DFT results

When an O vacancy near the interface of amorphous ZrO2 on amorphous Al2O3 (0.1 Å into the amorphous Al2O3 from interface 1) is calculated with HSE06 hybrid DFT (remark: one site in one model; a metastable level; this method missed its lab check), the transition level above valence band of amorphous ZrO2 (+1/0) is 3.48 eV. When an O vacancy near the interface of amorphous ZrO2 on amorphous SiO2 (0.3 Å into the amorphous ZrO2 from interface 1) is calculated with r2SCAN meta-GGA (remark: one site in one model; the glass itself may hold the carrier; the same calculation in HSE06 missed its lab check), the transition level above valence band of amorphous ZrO2 (0/-1) is 3.90 eV.